First-principles data

## Rh6VMg5 (#65)
r2SCAN results
ε_1 at 633 nm: -1.1
imaginary dielectric function ε_2(633 nm): 27

## NaCl-type holmium polonide
r2SCAN+rVV10 results
ε_1 at 633 nm: -1.7
imaginary dielectric function ε_2(633 nm): 4.3